DFT-LDA run on C15 ZrCo2 finished: mean density of states in a window of roughly ±0.4 eV centred on E_F = 1.267 states/eV per atom
r2SCAN meta-GGA run on SnSi2Ge3 (P3m1), neutral Si vacancy (site 2 of 2), 24-atom cell finished: mean density of states in a window of roughly ±0.4 eV centred on E_F = 0.187 states/eV per atom
DFT-LDA run on Fe3Ni2Au3 (P2/m) (remark: doubtful) finished: mean density of states in a window of roughly ±0.4 eV centred on E_F = 0.984 states/eV per atom
DFT (PBEsol) run on rhombohedral ScInZr2N4 (#160), neutral zirconium vacancy (VZr) (site 2 of 2), 32-atom host supercell finished: mean density of states in a window of roughly ±0.4 eV centred on E_F = 0.129 states/eV per atom
r2SCAN meta-GGA run on orthorhombic IrPdSi2(1 0 0) (#31), 3.5 Å thick film finished: mean density of states in a window of roughly ±0.4 eV centred on E_F = 0.557 states/eV per atom
DFT (PBEsol) run on hexagonal ordered Hf0.25Zr0.75 (#187), neutral antisite zirconium on the hafnium sublattice (ZrHf), 36-atom host supercell finished: mean density of states in a window of roughly ±0.4 eV centred on E_F = 1.042 states/eV per atom
optB86b-vdW run on hexagonal TaMoSe4 (#187), arsenic substituting for selenium (AsSe) (next to 3 Mo), on 1 of 16 sublattice sites finished: mean density of states in a window of roughly ±0.4 eV centred on E_F = 0.454 states/eV per atom
r2SCAN meta-GGA run on In2GaTe3 (P-3m1) finished: mean density of states in a window of roughly ±0.4 eV centred on E_F = 0.383 states/eV per atom
DFT (PBEsol) run on monoclinic ZrTa6C7 (#12), phosphorus substituting for carbon (PC) (site 4 of 4), on 1 of 21 sublattice sites finished: mean density of states in a window of roughly ±0.4 eV centred on E_F = 0.307 states/eV per atom
rev-vdW-DF2 run on hexagonal NbS2 (#194), neutral niobium vacancy (VNb), 24-atom host supercell finished: mean density of states in a window of roughly ±0.4 eV centred on E_F = 0.612 states/eV per atom
DFT (PBE) run on orthorhombic CaAg (#63), neutral antisite silver on the calcium sublattice (AgCa), 24-atom host supercell finished: mean density of states in a window of roughly ±0.4 eV centred on E_F = 0.502 states/eV per atom
r2SCAN meta-GGA run on rhombohedral Hf2Ti2NbN5 (#160), neutral antisite hafnium on the niobium sublattice (HfNb), 40-atom host supercell finished: mean density of states in a window of roughly ±0.4 eV centred on E_F = 0.359 states/eV per atom
DFT (PBE) run on TiWCS (P-6m2), O substituting for S (next to 6 W), 1 in 8 finished: mean density of states in a window of roughly ±0.4 eV centred on E_F = 0.431 states/eV per atom
r²SCAN+rVV10 run on tetragonal V5S4 (#87), tellurium substituting for sulfur (Te_S), on 1 of 12 sublattice sites finished: mean density of states in a window of roughly ±0.4 eV centred on E_F = 0.618 states/eV per atom
DFT (PBEsol) run on RuIr (P4/mmm), neutral Ir-on-Ru antisite, 32-atom cell finished: mean density of states in a window of roughly ±0.4 eV centred on E_F = 0.901 states/eV per atom
DFT (PBEsol) run on cubic CoGe (#221) (remark: doubtful) finished: mean density of states in a window of roughly ±0.4 eV centred on E_F = 0.667 states/eV per atom, spin polarisation near the Fermi level = -30.73 %
DFT (PBEsol) run on rocksalt ZrN (#225), neutral interstitial nitrogen (N_i), 32-atom host supercell finished: mean density of states in a window of roughly ±0.4 eV centred on E_F = 0.309 states/eV per atom
DFT-LDA run on Cu2Al5 (P-1), Si substituting for Al (next to 8 Al and 4 Cu), 1 in 25 finished: mean density of states in a window of roughly ±0.4 eV centred on E_F = 0.328 states/eV per atom
DFT (PBE) run on alpha-TiPt, cobalt substituting for platinum (CoPt), on 1 of 16 sublattice sites finished: mean density of states in a window of roughly ±0.4 eV centred on E_F = 1.042 states/eV per atom
r2SCAN meta-GGA run on tetragonal CoNiSi4 (#123), neutral antisite silicon on the nickel sublattice (SiNi), 24-atom host supercell finished: mean density of states in a window of roughly ±0.4 eV centred on E_F = 0.219 states/eV per atom
LAK run on orthorhombic Co2Ni2As3P (#25) finished: mean density of states in a window of roughly ±0.4 eV centred on E_F = 0.534 states/eV per atom
DFT-LDA run on hexagonal ReB2, phosphorus substituting for boron (PB), 25% P doping finished: mean density of states in a window of roughly ±0.4 eV centred on E_F = 0.314 states/eV per atom
r2SCAN meta-GGA run on monoclinic ordered TiGe0.25Si1.75 (#5), hafnium substituting for titanium (HfTi) (next to 10 Si), 25% Hf doping finished: mean density of states in a window of roughly ±0.4 eV centred on E_F = 0.330 states/eV per atom
DFT (PBEsol) run on rhombohedral ordered In0.8Ga0.2Sb (#160), neutral interstitial antimony (Sb_i), 30-atom host supercell finished: mean density of states in a window of roughly ±0.4 eV centred on E_F = 0.109 states/eV per atom
DFT (PBEsol) run on cubic Li2AuGa (#216), cadmium substituting for lithium (CdLi) (next to 4 Ga and 4 Li), on 1 of 16 sublattice sites finished: mean density of states in a window of roughly ±0.4 eV centred on E_F = 0.297 states/eV per atom
DFT (PBE) run on rhombohedral NbSiC2 (#160), aluminum substituting for silicon (AlSi), 25% Al doping finished: mean density of states in a window of roughly ±0.4 eV centred on E_F = 0.353 states/eV per atom
DFT (PBE) run on monoclinic ordered Hf0.125Zr0.875N (#12), neutral zirconium vacancy (VZr) (site 1 of 4), 32-atom host supercell finished: mean density of states in a window of roughly ±0.4 eV centred on E_F = 0.278 states/eV per atom
DFT (PBEsol) run on orthorhombic CoNiGeSi (#25), copper substituting for nickel (CuNi), 12.5% Cu doping (remark: doubtful: the average over energy may be far from the value at the Fermi level itself, and can even change the other way) finished: mean density of states in a window of roughly ±0.4 eV centred on E_F = 0.573 states/eV per atom
DFT (PBEsol) run on La4Pb3 (I-43d) finished: mean density of states in a window of roughly ±0.4 eV centred on E_F = 0.692 states/eV per atom
r²SCAN+rVV10 run on NbVO4 (Cmmm) (remark: doubtful: the run may have ended in a false, metastable or unconverged electronic or spin state) finished: mean density of states in a window of roughly ±0.4 eV centred on E_F = 0.388 states/eV per atom, spin polarisation near the Fermi level = 91.96 %
TPSS run on tetragonal Ta2B (#140) finished: mean density of states in a window of roughly ±0.4 eV centred on E_F = 0.443 states/eV per atom
LAK run on monoclinic PtPd3Ge2Si2 (#6) finished: mean density of states in a window of roughly ±0.4 eV centred on E_F = 0.288 states/eV per atom